DFT results

MgHg2S3 (Cc), +1.2% uniaxial strain along [010] / PBEsol+D3(BJ) / E(ε) − E(0) 0.396 meV/atom / σ (uniaxial, tension positive) 0.435 GPa
tetragonal Cs2CuAuCl2Br4 (#139), -1% uniaxial strain parallel to [100] / r2SCAN / E(ε) − E(0) 0.234 meV/atom / σ (uniaxial, tension positive) -0.214 GPa
rhombohedral Y4HfZr3O14 (#166), +3% biaxial strain parallel to (0001) / r2SCAN / E(ε) − E(0) 21.87 meV/atom / mean in-plane stress (negative in compression) 8.726 GPa
orthorhombic Rb2Pt3S4 (#69), -2% biaxial strain parallel to (001) / LDA / E(ε) − E(0) 5.889 meV/atom / mean in-plane stress (negative in compression) -2.025 GPa
monoclinic Ca2SrAl2As4 (#12), strained +4.5% in shear between [001] and [010] / PET-MAD-S 1.6 (machine-learned potential) / E(ε) − E(0) 2.812 meV/atom / shearing stress 0.649 GPa
BiOI, ultrathin sheet, +1.5% in-plane biaxial strain / SevenNet-0 (machine-learned potential) / E(ε) − E(0) 3.661 meV/atom / mean in-plane stress (σxx + σyy)/2 (negative in compression) 1.406 N/m
orthorhombic Sc2VAsO8 (#38), +1.5% biaxial strain parallel to (001) / PET-OMat-S (machine-learned potential) / E(ε) − E(0) 3.034 meV/atom / mean in-plane stress (negative in compression) 2.409 GPa
hexagonal Ti2Sn (#194), strained +2.4% in shear between [1-100] and [0001] / PET-MAD-S 1.6 (machine-learned potential) / E(ε) − E(0) 1.820 meV/atom / shearing stress 1.313 GPa
chalcopyrite CuGaSe2, +0.8% biaxial strain parallel to (110) / SevenNet-0 (machine-learned potential) / E(ε) − E(0) 0.809 meV/atom / mean in-plane stress (negative in compression) 0.717 GPa
TiCrP (P-62m), +0.8% biaxial strain in the (0001) plane / PET-OMat-S (machine-learned potential) / E(ε) − E(0) 2.302 meV/atom / mean in-plane stress (negative in compression) 3.618 GPa
tetragonal KLiCrO4 (#82), -1% biaxial strain parallel to (001) / PET-MAD-S 1.6 (machine-learned potential) / E(ε) − E(0) 0.363 meV/atom / mean in-plane stress (negative in compression) -0.335 GPa
tetragonal CdPb4Se5 (#139), +2% biaxial strain parallel to (110) / PBEsol / E(ε) − E(0) 8.846 meV/atom / mean in-plane stress (negative in compression) 2.415 GPa
orthorhombic SnSi5C2 (#25), strained +1.8% in shear between [010] and [100] / PET-OMAD-S (machine-learned potential) / E(ε) − E(0) 1.171 meV/atom / shearing stress 1.357 GPa
monoclinic TaNb3Co4P4 (#6), strained +4.5% in shear between [100] and [001] / PBEsol / E(ε) − E(0) 10.70 meV/atom / shearing stress 6.184 GPa
TaOsAgO6 (P312), +1% biaxial strain in the (0001) plane / PET-OMat-S (machine-learned potential) / E(ε) − E(0) 1.938 meV/atom / mean in-plane stress (negative in compression) 2.355 GPa
Ba2BiBr (R-3m), -3% biaxial strain in the (0001) plane, other dimensions held / PET-OMat-S (machine-learned potential) / E(ε) − E(0) 14.01 meV/atom / mean in-plane stress (negative in compression) -1.766 GPa
monoclinic Cd6S2Se3Te (#6), +1.6% uniaxial strain parallel to [001] / PBEsol / E(ε) − E(0) 1.201 meV/atom / σ (uniaxial, tension positive) 0.968 GPa
monoclinic CH7N7O4 (#7), +1.5% biaxial strain parallel to (001) / rVV10 / E(ε) − E(0) 0.213 meV/atom / mean in-plane stress (negative in compression) 0.245 GPa
trigonal BaIrGeO6 (#149), +1% biaxial strain parallel to (0001) / PBEsol (remark: doubtful) / E(ε) − E(0) 2.086 meV/atom / mean in-plane stress (negative in compression) 2.512 GPa
tetragonal HfTiO4 (#113), +0.8% biaxial strain parallel to (001) / MS2 / E(ε) − E(0) 1.619 meV/atom / mean in-plane stress (negative in compression) 3.041 GPa
tetragonal CuBeSe2 (#122), +0.5% uniaxial strain parallel to [110] / PET-OMat-S (machine-learned potential) / E(ε) − E(0) 0.076 meV/atom / σ (uniaxial, tension positive) 0.278 GPa
cubic Pt7Ni (#225), -1% uniaxial strain parallel to [111] / MACE-MPA-0 (machine-learned potential) / E(ε) − E(0) 1.071 meV/atom / σ (uniaxial, tension positive) -2.269 GPa
Au (Fm-3m), +2.4% uniaxial strain along [110], other dimensions held / r2SCAN (remark: doubtful: the k-mesh, or the interpolation on it, may be too coarse) / E(ε) − E(0) 3.622 meV/atom / σ (uniaxial, tension positive) 2.980 GPa
trigonal BaGe4O9 (#150), +1.6% biaxial strain parallel to (11-20) / r2SCAN+rVV10 / E(ε) − E(0) 3.698 meV/atom / mean in-plane stress (negative in compression) 2.791 GPa
monoclinic Cd5HgS3TeSe2 (#8), -2.4% biaxial strain parallel to (001) / SevenNet-0 (machine-learned potential) / E(ε) − E(0) 5.598 meV/atom / mean in-plane stress (negative in compression) -1.306 GPa
triclinic C6H16Al2Cl4N2 (#2), uniaxially strained by +1% along [010], zero transverse strain / rVV10 / E(ε) − E(0) 0.114 meV/atom / σ (uniaxial, tension positive) 0.280 GPa
triclinic Ga6AlBN4As4 (#1), +3% biaxial strain parallel to (001) / PBEsol / E(ε) − E(0) 15.68 meV/atom / mean in-plane stress (negative in compression) 5.320 GPa
L10 CoPt (P4/mmm), -2.25% biaxial strain in the (001) plane / PET-OMat-S (machine-learned potential) / E(ε) − E(0) 13.25 meV/atom / mean in-plane stress (negative in compression) -6.684 GPa
Fe2Pt2Ni3 (Cmmm), +1% uniaxial strain along [100], other dimensions held / PET-OMat-S (machine-learned potential) / E(ε) − E(0) 0.928 meV/atom / σ (uniaxial, tension positive) 2.353 GPa
trigonal Hg3Zn3S4Se2 (#156), -1.5% uniaxial strain parallel to [11-20] / Stillinger-Weber (force field) / E(ε) − E(0) 1.195 meV/atom / σ (uniaxial, tension positive) -1.069 GPa
cubic AuIn2 (#225), strained +5.4% in shear between [001] and [110] / PET-MAD-S 1.6 (machine-learned potential) / E(ε) − E(0) 3.606 meV/atom / shearing stress 0.906 GPa
rhombohedral Ca2AuO2I (#166), ε_biax = +1.5% in the (10-10) plane, all other strains zero / LDA / E(ε) − E(0) 3.903 meV/atom / mean in-plane stress (negative in compression) 2.099 GPa